| Crystal | Symmetry | Method | Result |
|---|---|---|---|
| CrNiMg₁₄O₁₆ | Pmmm, orthorhombic | r2SCAN+U | Ni–O nearest-neighbor distance 2.05 Å; Mg–O nearest-neighbor distance 2.06 Å; Cr–O nearest-neighbor distance 2.08 Å |
| SnInF₆ | Fm3̄m, cubic | DFT-r2SCAN | unscreened plasma frequency 2.88 eV; √⟨v_F²⟩ 5.89 ×10⁵ m/s; ρλ 35.7 ×10⁻¹⁶ Ω m² |
| In₃Zr₇ | C2/m, monoclinic | DFT-r2SCAN | optical dielectric constant (real part, 633 nm) -1.4; imaginary permittivity ε″ at 633 nm 21 |
| Mg₉CaSr₂ | R3̄m, rhombohedral | DFT-r2SCAN | ΔH_f -0.06 eV/atom |
| Ca12Cu5In | Immm | DFT-r2SCAN | Ca-3d N(E_F) per eV per Ca atom 0.58; Cu-3d N(E_F) per eV per Cu atom 0.044; In-5s N(E_F) per eV per In atom 0.004; In-5p N(E_F) per eV per In atom 1.04 |
| Ba(SH)₂ (barium bisulfide) | Pnma, orthorhombic | DFT-r2SCAN | ΔH_f -1.11 eV/atom |
| AuRhY₃ | P1̄, triclinic | DFT-r2SCAN | Y-4d N(E_F) per eV per Y atom 0.82; Rh-4d N(E_F) per eV per Rh atom 0.21; Au-5d N(E_F) per eV per Au atom 0.064 |
| PbP₆N₁₂H₄ | Fmm2, orthorhombic | DFT-r2SCAN | m_e* along b 1.1 m_0; c-axis electron effective mass 1.7 m_0; effective mass of electrons along the crystallographic a axis 7.6 m_0 |
| RuCo₃Hf₂ | R3̄m, rhombohedral | DFT-r2SCAN | unscreened plasma frequency 3.76 eV; √⟨v_F²⟩ 3.03 ×10⁵ m/s; ρλ 12.0 ×10⁻¹⁶ Ω m²; lowest plasma frequency ω_p 3.66 eV; ω_p,max 3.95 eV; product of resistivity and electron mean free path along the most favourable axis 10.5 ×10⁻¹⁶ Ω m² |
| IrTlCl₆ | C2, monoclinic | r2SCAN+rVV10 | volume 25.4 A^3/atom |
| Ga₃Co₂Sc | Cmcm, orthorhombic | DFT-r2SCAN | average net Bader charge per Sc atom 1.54 e; average net Bader charge per Co atom -0.62 e; average net Bader charge per Ga atom -0.10 e |
| Pt₄NiMn₃ | Cmmm, orthorhombic | DFT-r2SCAN | calculated band gap with SOC 0.00 eV |